DFT results

At the SevenNet-l3i5 (machine-learned potential) level, IrCo3Ru [R3m] shows a formation enthalpy of 0.11 eV per atom. At the SevenNet-0 (machine-learned potential) level, CuAlSe$_{2}$ (copper aluminum diselenide) [R3m] shows a formation enthalpy of -0.58 eV per atom. At the rVV10 level, NbWMoS$_{6}$ [P3m1] shows a DOS within ~0.2 eV of E$_{F}$ of 0.318 states/eV per atom, an isotropic shear modulus μ (Hill approximation) of 34.53 GPa, a VRH Young's modulus of 86.43 GPa, an elastic stiffness c11 of 200.0 GPa, an elastic stiffness c12 of 59.03 GPa and an elastic stiffness c13 of 14.86 GPa. At the TM level, La$_{3}$Fe$_{2}$O$_{3}$P$_{2}$ [I4/mmm] (+4.5% shear strain between [100] and [001]) shows a DOS within ~0.2 eV of E$_{F}$ of 0.370 states/eV per atom.